At the TPSSh level, the point defect Bi$_{\mathrm{Se}}$ (next to 3 Mo) in ordered W$_{0.25}$Mo$_{0.75}$SSe (Pmm2) (on 1 of 8 sublattice sites) shows a calculated widest gap near the Fermi level of 0.701 eV, a calculated gap between filled and empty levels of 0.000 eV, a net spin moment of the cell of 1 μB and a largest spin moment on one atom of 0.168 μB. At the r2SCAN+SOC level, the point defect Rh$_{\mathrm{Cu}}$ (site 2 of 2) in kesterite-type Cu$_{2}$ZnGeTe$_{4}$ (on 1 of 8 sublattice sites) (remark: doubtful: it includes the strain energy of another functional's geometry) shows a substitution energy of 0.77 eV. At the r²SCAN level, Ni$_{5}$Hg intermetallic (Cmmm) (remark: doubtful) shows a bulk modulus of 183 GPa. At the r²SCAN level, the titanium ruthenium aluminum carbide Ti$_{5}$RuAlC$_{3}$ (R3m) shows a density of states within about 0.4 eV of the Fermi level of 0.443 states/eV per atom. According to PET-OMat-S (machine-learned potential), the point defect Se$_{\mathrm{P}}$ in ordered In$_{0.75}$Ga$_{0.25}$P$_{0.25}$Sb$_{0.75}$ (R3m) (on 1 of 4 sublattice sites) has a substitution energy of -0.64 eV. According to GGA-PBEsol, the (100) surface of Cs2AuMnBr6 (I4/mmm) (3.9 Å film) has an electron affinity of 4.86 eV. According to r2SCAN+D3(BJ), a sheet of YHBrI (P63mc) (2 layers) (remark: doubtful) has an electron affinity of 2.56 eV. According to GGA-PBEsol, LaAlWO6 (P312) has a mean electron effective mass of 1.17 electron masses. According to PBEsol+U+SOC, CaEuFe4Si4 (Cmmm) has a density of states within about 0.4 eV of the Fermi level of 1.031 states/eV per atom, a largest spin moment on one atom of 6.586 μB and a largest orbital moment on one atom, in size of 0.148 μB. At the HSEsol level, the point defect Sc$_{\mathrm{Al}}$ (site 1 of 2) in D022 VAl$_{3}$ (on 1 of 27 sublattice sites) (remark: doubtful: the average over energy may be far from the value at the Fermi level itself, and can even change the other way) shows a density of states within about 0.4 eV of the Fermi level of 0.188 states/eV per atom. According to TASK, Cs$_{2}$PbGeBr$_{6}$ (Fm$\bar{3}$m) has a calculated widest gap near the Fermi level of 1.983 eV and a calculated gap between filled and empty levels of 1.983 eV. According to LDA, a (111)-oriented film of CmPd$_{3}$ (slab thickness of about 7 Å) (remark: not the ground state) has a net magnetic moment of 1.77 μB per atom.